Calculated properties

Compound, Symmetry, Method, net magnetic moment μ [μB per atom]
Ti4O7, No. 2, PBE0, 0.09
IrO2, No. 136, revTPSS, 0.00